{"formula": "amorphous In-Ga-Zn-O (In:Ga:Zn = 1:3:2)", "case": "interstitial H (charge 0; as H on metal; nearest metals Zn at 1.9 Å, Zn at 2.5 Å, Ga at 2.5 Å, Zn at 2.7 Å and Ga at 3.0 Å)", "xc": "HSE", "remark": "not checked against measurements; a learned potential made the glass; the structure isn't a minimum in HSE06", "E(q) − ½[E(q−1) + E(q+1)], positive when this form is never stable, hydride only at -1 [eV]": 2.01}
{"formula": "amorphous InGaZnO4 with a low mass density of 5.53 g cm⁻³", "case": "interstitial H (charge 0; as H on metal; nearest metals Zn at 1.8 Å, Zn at 1.8 Å, Zn at 3.4 Å, Zn at 3.4 Å and Ga at 3.5 Å)", "xc": "HSE", "remark": "not checked against measurements; a learned potential made the glass", "E(q) − ½[E(q−1) + E(q+1)], positive when this form is never stable, hydride only at -1 [eV]": 2.04}
{"formula": "amorphous In-Ga oxide (In:Ga = 1:2)", "case": "O vacancy with one H 2.5 Å away (charge 0; as H on metal; the missing O was bonded to 1 In and 3 Ga; the metals nearest to the vacant site are Ga at 1.8 Å, Ga at 2.0 Å, Ga at 2.3 Å, In at 2.6 Å and Ga at 3.2 Å)", "xc": "HSE", "remark": "not checked against measurements; a learned potential made the glass", "energy with respect to the mean of the two adjacent charge states (positive means this state is never stable) [eV]": 1.38}
{"formula": "amorphous Ga-Zn-O with Ga:Zn = 2:1", "case": "O vacancy (charge +1; the missing O was bonded to 2 Ga and 1 Zn; nearest metals Ga at 1.9 Å, Zn at 2.5 Å, Zn at 2.9 Å, Ga at 3.2 Å and Ga at 3.5 Å)", "xc": "HSE", "remark": "not checked against measurements; a learned potential made the glass", "energy with respect to the mean of the two adjacent charge states (positive means this state is never stable) [eV]": 0.33}
{"formula": "amorphous In-Ga-Zn-O (In:Ga:Zn = 1:1:4)", "case": "O vacancy holding one H (charge 0; as H on metal; the missing O was bonded to 1 Ga and 2 Zn; nearest metals Ga at 1.9 Å, Zn at 2.0 Å, Zn at 2.3 Å, In at 2.8 Å and Zn at 3.5 Å)", "xc": "HSE", "remark": "not checked against measurements; a learned potential made the glass; it may ionize in a larger cell", "energy with respect to the mean of the two adjacent charge states (positive means this state is never stable) [eV]": 1.06}
{"formula": "amorphous Ga-Zn-O with Ga:Zn = 1:2", "case": "O vacancy (charge +1; the missing O was bonded to 1 Ga and 2 Zn; nearest metals Ga at 1.6 Å, Zn at 1.9 Å, Zn at 2.1 Å, Ga at 2.9 Å and Zn at 3.4 Å)", "xc": "HSE", "remark": "not checked against measurements; a learned potential made the glass", "energy with respect to the mean of the two adjacent charge states (positive means this state is never stable) [eV]": 0.85}
{"formula": "amorphous In-Ga-Zn-O (In:Ga:Zn = 1:3:6)", "case": "O vacancy (charge +1; the missing O was bonded to 1 Ga and 2 Zn; nearest metals Ga at 1.6 Å, Zn at 1.7 Å, Zn at 2.6 Å, Ga at 3.0 Å and Zn at 3.7 Å)", "xc": "HSE", "remark": "not checked against measurements; a learned potential made the glass", "energy with respect to the mean of the two adjacent charge states (positive means this state is never stable) [eV]": 0.58}
{"formula": "amorphous Ga-Zn-O with Ga:Zn = 5:1", "case": "O vacancy holding one H (charge 0; as H on metal; the missing O was bonded to 2 Ga and 2 Zn; nearest metals Zn at 1.8 Å, Ga at 1.9 Å, Ga at 2.0 Å, Zn at 2.2 Å and Ga at 3.3 Å)", "xc": "HSE", "remark": "not checked against measurements; a learned potential made the glass; it may ionize in a larger cell", "energy with respect to the mean of the two adjacent charge states (positive means this state is never stable) [eV]": 0.56}